| Compound | Symmetry | System | Method | Remark | Result |
|---|---|---|---|---|---|
| gas-phase reaction WF5 + NH3 → WF4(NH2) + HF | - | - | ωB97M-V | - | imaginary frequency of the transition state (absolute value) 147 cm^-1; d(N-H) of the breaking bond in the transition state 1.570 Å; d(W-F) of the breaking bond in the transition state 2.291 Å; F-H distance of the forming bond at the TS 1.003 Å; W-N distance of the forming bond at the TS 2.001 Å |
| GaH⁻ formation through loss of neutral OH in DEA to gaseous GaH(OH) | - | - | r2SCAN-D4//ωB97X-D3(BJ) | not checked against measurements | minimum energy thermochemically required for the reaction at 0 K 2.79 eV |
| α-quartz silicon(IV) oxide | No. 154 | silicon vacancy, charge -1, spin 1/2, about C1 symmetry, nucleus: O with 1 Si at 1.64 Å, with the most spin | PBEsol on HSE06 geometries | this charge is never the stable one | isotropic hyperfine parameter a for ¹⁷O -18.2 MHz; ¹⁷O axial hyperfine parameter b with A∥ = a + 2b -99.0 MHz; ¹⁷O quadrupolar coupling constant C_Q -10.5 MHz; spin density integrated over the atom's Voronoi cell 0.682 electrons |
| bare Rh(111) | - | C atom (in CO; bonded to O, and to 3 Rh of the surface) of reacted COS (split into CO (on Rh) and S (on Rh)), coverage 1.01 per nm² | r2SCAN ΔSCF on r2SCAN+rVV10 geometries | not checked against measurements; other products may be lower | ΔBE(C 1s) vs. C bonded to O and S in COS(g), bare-surface work function added -5.04 eV; initial-state part of the C 1s shift (relative to C bonded to O and S in gaseous COS, after adding the adsorbate-free surface's work function) -1.00 eV; final-state (screening) part of the C 1s shift (relative to C bonded to O and S in gaseous COS, after adding the adsorbate-free surface's work function) -4.04 eV |
| gaseous Hf(tBu)(OMe)3 | - | name: (tert-butyl)trimethoxohafnium | ωB97M-V//ωB97X-D3(BJ) | - | proportion of C 2p character in the vertically ionised molecular orbital 56 %; proportion of H 1s character in the vertically ionised molecular orbital 17 %; proportion of Hf 5d character in the vertically ionised molecular orbital 13 %; proportion of Hf 6s character in the vertically ionised molecular orbital 5 %; rms radius of the hole orbital for vertical ionization 1.8 Å |
| amorphous In-Ga-Zn-O (In:Ga:Zn = 2:2:1) | - | O atom (bonded to 3 In and 1 Ga at 1.83 to 2.61 Å), quenched, defect-free, sample ID 4 | LAK on r2SCAN geometries | such values missed their lab check; a learned potential made the glass; the sign means little, as η is near 1 | C_Q (e²qQ/h) of ¹⁷O 2.55 MHz |
| NiF2(110) | - | reaction Ni* + 2 F* + Hhfac(g) → Ni vacancy + NiF(hfac)(g) + HF(g) at a top Ni atom (originally bonded to 5 F), 1.20 nm² cell | r2SCAN+rVV10 | this method missed its lab check on which materials etch | overall reaction energy, normalised to the number of atoms removed 4.83 eV |
| neutral Ca atom interacting with a neutral Kr atom in vacuum | - | lowest of the calculated electronic states | scalar-relativistic r2SCAN | - | HOMO energy at 3.25 Å -3.51 eV; HOMO energy at 3.5 Å -3.60 eV; HOMO energy at 3.75 Å -3.67 eV; HOMO energy at 4 Å -3.73 eV |
| bromine-terminated silicon (100) in the 2×1 reconstruction (one Br at each end of every dimer) | - | one impact of a neutral 25 eV Ar atom, incident along the normal, on a line that passes 0.53 Å from Si 2.5 Å below the top and 1.39 Å from Si 3.8 Å below the top, slab at 0 K | r2SCAN molecular dynamics | not checked against measurements; one trajectory, not a mean | kinetic energy retained by the reflected argon 1.60 eV; percentage of initial kinetic energy retained by the reflected argon 6.4 %; Ar reflection angle (from the surface normal) 18 deg; lab-frame scattering angle of reflected Ar w.r.t. its incident direction 162 deg |
| bare Co(0001) substrate | - | ordered monolayer of the alkyne C14H26 (R-C≡CH → RCC* + ½ H2, R = dodecyl), 5.44 molecules/nm², 2 per cell | rev-vdW-DF2 | this kind of calculation missed its lab check | height of the monolayer's topmost atom above that of the uncoated surface, excluding hydrogen atoms 15.8 Å |
| fluorinated (111) facet of bixbyite In2O3 carrying 3.4 F per square nanometre | - | reaction In(OCH3)2* + F* + CH3OH(g) → In(OCH3)3* + HF(g) at a top In atom (originally bonded to 3 O and 3 F), A = 1.78 nm² per surface cell | rev-vdW-DF2//r2SCAN+rVV10 | not checked against measurements | ligand uptake energy (negative = exothermic) 0.13 eV |
| OH-terminated amorphous InGaZnO4 (6.9 OH nm⁻²) | - | surface Zn atom (bonded to 4 O; 2.6 Å below the adsorbate-free surface's top heavy atom) beside intact adsorbed pyridine, θ = 0.86 nm⁻² | PBEsol ΔSCF on r2SCAN+rVV10 geometries | its lab check passed, but had no case like this; one small patch, and a learned potential made the glass; the surface is metastable, as it has a lower form; its calibration, in a metal, may not carry over; a bond of the surface opens | Zn 2p3/2 binding energy (referenced to the vacuum level of the adsorbate-free surface, calibrated to one measured line) 1025.67 eV |
| the gas-phase dissociative electron attachment e⁻ + Ir(thd)(CO)2 → Ir(CO)2⁻ + thd | - | thd: 2,2,6,6-tetramethyl-3,5-heptanedionato | PBE0-D3(BJ)//ωB97X-D3(BJ) | not checked against measurements | minimum energy thermochemically required for the reaction at 0 K 2.60 eV |
| monoclinic P21/c Hf0.5Zr0.5O2 with 6.25% cation-site Al doping and 1.56% of O sites vacant for charge compensation | - | ε_xx = ε_yy = -2% referred to the polar phase's (111) plane, this phase's own lowest-energy orientation, one SQS realization, Hf15Zr15Al2O63 | r2SCAN+rVV10 | the monoclinic phase is strongly distorted | average Bader charge of Al 2.59 e; average Bader charge of Hf 2.72 e; average Bader charge of Zr 2.69 e; average Bader charge of O -1.37 e |
| polar o-phase (Pca21) HfO2 (001) film with 2 layers of metal ions and vacuum on both sides | - | polar direction c, 26 Å² surface cell with 1 H⁺ attached to the negative face and 1 OH⁻ to the positive face | HSE06 on r2SCAN+rVV10 geometries | this method missed its lab check; sensitive to the arrangement of H; the k-mesh can miss a band edge | ionization energy from the bulk VBM at the positive polar surface 7.77 eV; bulk-referenced IP on the negative side of the polarization 7.47 eV |
| Mo self-adatom on Mo(100) | - | - | transition-state theory on r2SCAN+rVV10 with PBEsol's prefactor | this method missed its lab check on barriers; the search for paths was incomplete; a lower route may have been missed; a saddle lies slightly off the traced path; probably depends on the cell's size; the slab's magnetism may be an artefact | single-path hopping rate in the most favorable direction at 25 °C 1.4e-20 s⁻¹; single-path hopping rate in the most favorable direction at 100 °C 4.6e-14 s⁻¹; single-path hopping rate in the most favorable direction at 250 °C 1.2e-06 s⁻¹; single-path hopping rate in the most favorable direction at 400 °C 0.015 s⁻¹ |
| zinc-blende SiGe | - | silicon self-interstitial, atomically ordered alloy, net magnetization 0 μB/cell (q = +2), 1 μB/cell (q = +1) | HSE06 hybrid DFT | it has rearranged away from the named sites; one charge is never the lowest (negative U); one vibration describes it poorly; such values missed their lab check | mean number of phonons emitted (Huang–Rhys factor) on relaxing in charge state +2 from the charge +1 geometry 44; 1D effective phonon energy ħΩ, charge +2, +2/+1 CCD 22 meV; mean number of phonons emitted (Huang–Rhys factor) on relaxing in charge state +1 from the charge +2 geometry 2.0; 1D effective phonon energy ħΩ, charge +1, +2/+1 CCD 11 meV |
| AlN(10-10), with one NH2 on each top Al and one H on each top N, after replacing 4.3 NH2 per nm² by F | - | A = 0.93 nm² per surface cell | r2SCAN+rVV10 | - | mean QTAIM (Bader) atomic charge in the starting surface, surface Al subsequently bonded to 1 added F 2.51 e; ⟨q_Bader⟩ after modification, surface Al coordinated by 1 added F 2.53 e; mean Al–N back-bond length before modification, for back bonds that stay intact, surface Al bonded to 1 of the added F 1.898 Å; mean bond distance from surface Al carrying 1 added F to its back-bonded N neighbours, intact bonds, after modification 1.884 Å |
| zinc-blende CdS | F-43m | interstitial Ti | r2SCAN with HSE06 band edges | a lower state may be missing; an unsure finite-size correction; such peaks were too low in GaN | vertical emission energy for radiative hole capture by the +2 state 0.52 eV |
| 3C-carborundum | No. 216 | lanthanum on the silicon site, atoms exchanged with reservoirs of the pure elements | rev-vdW-DF2 with HSE06 band edges | not converged with the cell's size; not checked against measurements | defect formation energy with E_F halfway between the VBM and CBM 6.27 eV; stable charge state q at midgap E_F 0.00 e |
| neutral N atom interacting with a neutral Rh atom in vacuum | - | collision treated classically, repulsive wall only, lowest state found, as a function of relative translational energy | scalar-relativistic LDA | not checked against measurements | momentum transfer cross-section σ_mt at a collision energy of 100 eV 2.33 Å²; momentum transfer cross-section σ_mt at a collision energy of 300 eV 1.48 Å²; momentum transfer cross-section σ_mt at a collision energy of 1000 eV 0.758 Å²; momentum transfer cross-section σ_mt at a collision energy of 3000 eV 0.340 Å² |
| gas-phase reaction AlMe2(CF3) → AlMe2 + CF3 | - | - | a collision-limit estimate on ωB97M(2)//PBE0-D3(BJ) | not checked against measurements | log10 of an upper bound on the high-pressure rate constant in s⁻¹ at 200 °C -20.6; log10 of an upper bound on the high-pressure rate constant in s⁻¹ at 300 °C -13.9; log10 of an upper bound on the high-pressure rate constant in s⁻¹ at 400 °C -9.2 |
| HCHO(a) → HCO(a) + H(a) on the Ru(0001) facet | - | - | r2SCAN+rVV10//rev-vdW-DF2 | the same calculation in rev-vdW-DF2 missed its lab check | E_a from the adsorbed reactant 0.10 eV; E_a,app (from the gas-phase reactant) -1.51 eV |
| P-doped silica glass (PSG, atomic P/Si = 1/8, Si32P4O74 supercell) | - | reaction P-O + H2 → P-H + H-O of one molecule with one P-O bond, in the product state after cleavage of one typical P–O bond (length 1.59 Å, P–O–P angle 133°, P center bound to 4 O, departing O to 2 P) | r2SCAN+rVV10 | the glass is a bond-switching model | interatomic distance from the attacked P center to the leaving-group O 3.02 Å; P–H attack distance (target atom to the attacking atom of the molecule) 1.39 Å; H···H distance (attacking atom of the molecule to transferred atom) 2.45 Å; O(leaving)–H(transferred) distance 1.02 Å |